PbSnSSe(11-20) surface (space group R3m), 6.4 Å thick layer
functional: PBE
E_vac − E_CBM: 3.90 eV

SnPbS2, (110) thin film, t_film ≈ 12 Å, surface ∥ parent {100}_cubic
functional: r2SCAN
E_vac − E_CBM: 3.00 eV

Lu2YN3(010) surface (space group Immm), 9.6 Å thick layer
functional: PBEsol
E_vac − E_CBM: 3.12 eV

tetragonal InTe(100) surface (space group I4/mcm), 4.3 Å thick layer
functional: PBE
E_vac − E_CBM: 4.35 eV